First-principles data

| Crystal | System | Theory | Remark | Average Born effective charge of Zr along the a axis [e] | Mean Zr BEC along b [e] | Mean Born effective charge Z*_cc of Zr [e] | Average Born effective charge of O along the a axis [e] | Mean O BEC along b [e] | Mean Born effective charge Z*_cc of O [e] |
|---|---|---|---|---|---|---|---|---|---|
| Gd-substituted SrZrO₃ perovskite (2 Gd replacing Sr, 1 Sr vacancy, 8-f.u. cell) | lowest in energy of the configurations tested, no applied stress, space group Pm, referred to pseudocubic axes a ≤ b ≤ c | PBEsol on r²SCAN+rVV10 geometries | not checked against measurements | 5.66 | 5.83 | 5.92 | -2.72 | -2.76 | -2.82 |